Calculated properties

Calculations on monoclinic In3GaAl3N7 (Cm, No. 8) with PET-MAD-S 1.6 (machine-learned potential) yield an energy of formation of -0.78 eV per atom. Calculations on orthorhombic LaTaN2O (Fmmm, No. 69) with DFT (PBEsol) yield an energy of formation of -2.08 eV per atom. Calculations on orthorhombic Hg4ZnSe2Te3 (Imm2, No. 44) with DFT (PBEsol) yield an energy of formation of -0.22 eV per atom. Calculations on hexagonal HfZrAl (P6_3/mmc, No. 194) with hybrid DFT (HSE06) yield an energy of formation of -0.34 eV per atom. Calculations on tetragonal Ru2PtNiAl4 (P4mm, No. 99) with MACE-MPA-0 (machine-learned potential) yield an energy of formation of -0.77 eV per atom. Calculations on triclinic BiTaO4 with hybrid DFT (HSE06) (remark: doubtful: it includes the strain energy of another functional's geometry) yield an energy of formation of -2.25 eV per atom. Calculations on orthorhombic SrBiCuS2Se (Cmcm, No. 63) with r2SCAN-L (remark: doubtful: it includes the strain energy of another functional's geometry) yield an energy of formation of -0.99 eV per atom. With SevenNet-0 (machine-learned potential), we obtain for orthorhombic Sr3LaRuZnO8 (Amm2, No. 38) an energy of formation of -2.33 eV per atom.